Calculated properties

Crystal & Symmetry & Functional & Result \\
\hline
TlAgPuS3 & Cmcm, No. 63 & r²SCAN shifted to the HSE06 gap & refractive index in the long-wavelength limit 2.99; optical permittivity ε_opt 8.95; index of refraction at 589 nm 2.47; static electronic birefringence 0.394; optical anisotropy Δn (589 nm) 0.491; direct absorption onset at α = 1 μm⁻¹ 1.26 eV \\
YBiWO6 & P-31c, No. 163 & r²SCAN shifted to the HSE06 gap & refractive index in the long-wavelength limit 2.33; optical permittivity ε_opt 5.41; index of refraction at 589 nm 2.45; static electronic birefringence 0.065; optical anisotropy Δn (589 nm) 0.057; Abbe no. 14 \\
barium lutetium tantalate & Fm-3m, No. 225 & r²SCAN shifted to the HSE06 gap & refractive index in the long-wavelength limit 2.03; optical permittivity ε_opt 4.10; index of refraction at 589 nm 2.07; Abbe no. 37; direct absorption onset at α = 1 μm⁻¹ 5.05 eV; calculated optical absorption onset relative to Eg 0.00 eV \\
Fe6OF11 & P1 & r²SCAN+U shifted to the HSE06 gap & refractive index in the long-wavelength limit 1.65; optical permittivity ε_opt 2.72; index of refraction at 589 nm 1.68; static electronic birefringence 0.119; optical anisotropy Δn (589 nm) 0.158; direct absorption onset at α = 1 μm⁻¹ 1.99 eV \\
Na2PbV2O7 & R32, No. 155 & r²SCAN shifted to the HSE06 gap & refractive index in the long-wavelength limit 1.84; optical permittivity ε_opt 3.39; index of refraction at 589 nm 1.90; static electronic birefringence 0.052; optical anisotropy Δn (589 nm) 0.054; Abbe no. 20 \\
Mg2CdAs2 & P3m1, No. 156 & r²SCAN shifted to the HSE06 gap & refractive index in the long-wavelength limit 3.38; optical permittivity ε_opt 11.4; index of refraction at 589 nm 4.09; static electronic birefringence 0.170; optical anisotropy Δn (589 nm) 0.401; direct absorption onset at α = 1 μm⁻¹ 1.13 eV \\
NaGeAs3 & P2_1/m, No. 11 & r²SCAN+rVV10 shifted to the HSE06 gap & refractive index in the long-wavelength limit 3.33; optical permittivity ε_opt 11.1; index of refraction at 589 nm 3.64; static electronic birefringence 0.594; optical anisotropy Δn (589 nm) 1.019; direct absorption onset at α = 1 μm⁻¹ 0.94 eV \\
BaAu2SiTe4 & I222 & r²SCAN+rVV10 shifted to the HSE06 gap & refractive index in the long-wavelength limit 3.00; optical permittivity ε_opt 9.01; index of refraction at 589 nm 3.53; static electronic birefringence 0.336; optical anisotropy Δn (589 nm) 0.644; direct absorption onset at α = 1 μm⁻¹ 1.72 eV \\
Na4TmSc3Se8 & R-3m & r²SCAN shifted to the HSE06 gap & refractive index in the long-wavelength limit 2.45; optical permittivity ε_opt 6.01; index of refraction at 589 nm 2.66; static electronic birefringence 0.183; optical anisotropy Δn (589 nm) 0.281; direct absorption onset at α = 1 μm⁻¹ 3.02 eV \\
Cs2MnZr3O8 & R3m, No. 160 & r²SCAN+U shifted to the HSE06 gap & refractive index in the long-wavelength limit 1.84; optical permittivity ε_opt 3.37; index of refraction at 589 nm 1.87; static electronic birefringence 0.122; optical anisotropy Δn (589 nm) 0.133; Abbe no. 34 \\
LiTa2SbO8 & Cmmm, No. 65 & r²SCAN shifted to the HSE06 gap & refractive index in the long-wavelength limit 2.05; optical permittivity ε_opt 4.18; index of refraction at 589 nm 2.09; static electronic birefringence 0.180; optical anisotropy Δn (589 nm) 0.193; Abbe no. 35 \\
Na4Ni3MnO8 & C2/m, No. 12 & r²SCAN+U shifted to the HSE06 gap & refractive index in the long-wavelength limit 2.25; optical permittivity ε_opt 5.06; index of refraction at 589 nm 2.65; static electronic birefringence 0.316; optical anisotropy Δn (589 nm) 0.668; direct absorption onset at α = 1 μm⁻¹ 2.17 eV \\
CsK3Se2 & Pmc21 & r²SCAN+rVV10 shifted to the HSE06 gap & refractive index in the long-wavelength limit 1.92; optical permittivity ε_opt 3.69; index of refraction at 589 nm 2.02; static electronic birefringence 0.014; optical anisotropy Δn (589 nm) 0.018; Abbe no. 12 \\
CaY2Te4 & P2/m & r²SCAN shifted to the HSE06 gap with spin–orbit coupling & refractive index in the long-wavelength limit 2.72; optical permittivity ε_opt 7.41; index of refraction at 589 nm 3.26; static electronic birefringence 0.157; optical anisotropy Δn (589 nm) 0.427; direct absorption onset at α = 1 μm⁻¹ 2.24 eV \\
FeThBr6 & C2/c & r²SCAN+U+rVV10 shifted to the HSE06 gap & refractive index in the long-wavelength limit 1.95; optical permittivity ε_opt 3.79; index of refraction at 589 nm 2.00; static electronic birefringence 0.045; optical anisotropy Δn (589 nm) 0.053; Abbe no. 24 \\
Na3Pm2YSe6 & C2/m, No. 12 & r²SCAN+rVV10 shifted to the HSE06 gap & refractive index in the long-wavelength limit 2.38; optical permittivity ε_opt 5.65; index of refraction at 589 nm 2.54; static electronic birefringence 0.132; optical anisotropy Δn (589 nm) 0.179; Abbe no. 10 \\
ZnSn(BO3)2 & R-3, No. 148 & r²SCAN shifted to the HSE06 gap & refractive index in the long-wavelength limit 1.80; optical permittivity ε_opt 3.25; index of refraction at 589 nm 1.82; static electronic birefringence 0.081; optical anisotropy Δn (589 nm) 0.085; Abbe no. 57 \\
Pb4Eu3BiO14 & R-3m, No. 166 & r²SCAN shifted to the HSE06 gap & refractive index in the long-wavelength limit 2.20; optical permittivity ε_opt 4.82; index of refraction at 589 nm 2.30; static electronic birefringence 0.003; optical anisotropy Δn (589 nm) 0.022; direct absorption onset at α = 1 μm⁻¹ 2.60 eV \\
Cs2Ac2PuO6 & C2/m, No. 12 & r²SCAN shifted to the HSE06 gap & refractive index in the long-wavelength limit 1.80; optical permittivity ε_opt 3.25; index of refraction at 589 nm 1.83; static electronic birefringence 0.096; optical anisotropy Δn (589 nm) 0.105; Abbe no. 38 \\
Rb2KAt3 & P-3m1, No. 164 & r²SCAN+rVV10 shifted to the HSE06 gap & refractive index in the long-wavelength limit 1.79; optical permittivity ε_opt 3.22; index of refraction at 589 nm 1.85; static electronic birefringence 0.001; optical anisotropy Δn (589 nm) 0.001; Abbe no. 20 \\
FrTcF8 & P4/nmm, No. 129 & r²SCAN shifted to the HSE06 gap with spin–orbit coupling & refractive index in the long-wavelength limit 1.78; optical permittivity ε_opt 3.16; index of refraction at 589 nm 1.84; static electronic birefringence 0.035; optical anisotropy Δn (589 nm) 0.024; direct absorption onset at α = 1 μm⁻¹ 2.96 eV \\
CsInAl2Br8 & R-3, No. 148 & r²SCAN+rVV10 shifted to the HSE06 gap & refractive index in the long-wavelength limit 1.83; optical permittivity ε_opt 3.34; index of refraction at 589 nm 1.87; static electronic birefringence 0.006; optical anisotropy Δn (589 nm) 0.007; Abbe no. 24 \\
CeCdPa2O8 & I-4m2, No. 119 & r²SCAN shifted to the HSE06 gap & refractive index in the long-wavelength limit 2.27; optical permittivity ε_opt 5.17; index of refraction at 589 nm 2.36; static electronic birefringence 0.001; optical anisotropy Δn (589 nm) 0.000; Abbe no. 19 \\
Ba2BiScO5 & Cmc2_1, No. 36 & r²SCAN shifted to the HSE06 gap with spin–orbit coupling & refractive index in the long-wavelength limit 2.16; optical permittivity ε_opt 4.68; index of refraction at 589 nm 2.26; static electronic birefringence 0.096; optical anisotropy Δn (589 nm) 0.118; Abbe no. 15 \\